[MACE-MPA-0 (machine-learned potential)] HgZnSSe [P3m1], -1.2% biaxial strain in the (10-10) plane: E_strain = 1.948 meV/atom, mean in-plane stress (negative in compression) = -1.021 GPa
[PBE+D3(BJ)] BiSb₃Te₆ [R3m], uniaxial strain ε = -3.6% along [1-100]: E_strain = 6.647 meV/atom, uniaxial stress σ (positive in tension) = -1.801 GPa
[PBE] Y₂GeSiO₇ [Cm], biaxially strained by -1.5% in the (010) plane: E_strain = 4.196 meV/atom, mean in-plane stress (negative in compression) = -3.047 GPa
[PET-MAD-S 1.6 (machine-learned potential)] GaAlAsSb [R3m], biaxially strained by +2% in the (10-10) plane: E_strain = 7.842 meV/atom, mean in-plane stress (negative in compression) = 2.336 GPa
[MACE-MPA-0 (machine-learned potential)] rock-salt SnTe [Fm-3m], +2% biaxial strain in the (001) plane, other dimensions held: E_strain = 8.154 meV/atom, mean in-plane stress (negative in compression) = 1.909 GPa
[PBE] perovskite potassium zinc fluoride, uniaxially strained by -2.25% along [001], zero transverse strain: E_strain = 3.440 meV/atom, uniaxial stress σ (positive in tension) = -3.052 GPa
[PBEsol] W₂MoSi₆ [C2/m], biaxially strained by +1% in the (001) plane: E_strain = 4.346 meV/atom, mean in-plane stress (negative in compression) = 5.212 GPa
[MEAM (force field)] wurtzite aluminum nitride, uniaxial strain ε = -0.5% along [1-100]: E_strain = 0.149 meV/atom, uniaxial stress σ (positive in tension) = -0.920 GPa
[SevenNet-l3i5 (machine-learned potential)] Pt₄PbBi₂Sb [Pmm2], biaxially strained by +3% in the (001) plane: E_strain = 14.17 meV/atom, mean in-plane stress (negative in compression) = 3.148 GPa
[rigid-ion Morse (force field)] Mg2SnGeO6 [Cm], -1.5% biaxial strain in the (100) plane, other dimensions held: E_strain = 5.101 meV/atom, mean in-plane stress (negative in compression) = -4.757 GPa
[MACE-MPA-0 (machine-learned potential)] CrTiCN [Cm], biaxially strained by +1.2% in the (001) plane: E_strain = 3.017 meV/atom, mean in-plane stress (negative in compression) = 4.578 GPa
[PBEsol] yttrium orthoaluminate [R-3c], +2.25% [0001]/[1-100] shear strain: E_strain = 1.884 meV/atom, shearing stress = 2.660 GPa
[PET-OMat-S (machine-learned potential)] HgZnS₂ [P3m1], biaxially strained by -1% in the (0001) plane: E_strain = 1.401 meV/atom, mean in-plane stress (negative in compression) = -0.979 GPa
[MACE-MPA-0+D3(BJ) (machine-learned potential)] ZrSnS₃Se [P3m1], biaxially strained by -1.2% in the (0001) plane: E_strain = 3.368 meV/atom, mean in-plane stress (negative in compression) = -2.014 GPa
[PET-OMat-S (machine-learned potential)] In2Ga2PAs3 [Pm], -1.2% biaxial strain in the (001) plane: E_strain = 2.695 meV/atom, mean in-plane stress (negative in compression) = -1.404 GPa
[MACE-MPA-0 (machine-learned potential)] KLaRu₂O₆ [Amm2], biaxially strained by +1.2% in the (001) plane: E_strain = 2.870 meV/atom, mean in-plane stress (negative in compression) = 3.032 GPa